Q: What does r²SCAN+rVV10 give for centrosymmetric orthorhombic (Pbcn) HfO₂ with Ti dopants on 12.5% of the metal sites (polar-phase (111) in-plane lattice, ε_∥ = +2%, this phase in its lowest-energy epitaxial orientation, single quasirandom Hf₂₈Ti₄O₆₄ supercell)?
A: The effective coordination number of Ti is 5.6, the average bond length l_av of Ti is 1.961 Å, the effective coordination number of Hf is 5.8, the average bond length l_av of Hf is 2.085 Å, the effective coordination number of O is 2.9 and the average bond length l_av of O is 2.066 Å.

Q: What does r²SCAN+rVV10 give for antipolar o-Hf₀.₅Zr₀.₅O₂ (Pbca) with Ti substituted at 12.5% of the cation sites (polar-phase (001) in-plane lattice, ε_∥ = +2%, this phase in its lowest-energy epitaxial orientation, single quasirandom Hf₁₄Zr₁₄Ti₄O₆₄ supercell)?
A: The effective coordination number of Ti is 6.3, the average bond length l_av of Ti is 2.051 Å, the effective coordination number of Hf is 6.8, the average bond length l_av of Hf is 2.144 Å, the effective coordination number of Zr is 6.8 and the average bond length l_av of Zr is 2.157 Å.